Computed values

Formula & Symmetry & Theory & Centre of the most intense infrared absorption band [cm-1] & Integrated intensity of the strongest infrared absorption band [km/mol] & Infrared intensity sum [km/mol] & Highest polar LO phonon frequency [cm-1] \\
\hline
Mo$_2$Ca$_3$O$_7$ & Cc & r²SCAN+U and HSE06 & 515 & 2063 & 13714 & 742 \\
AlPd$_2$Zr$_2$Sb & I$\bar{4}$2d & r2SCAN & 194 & 351 & 1253 & 284 \\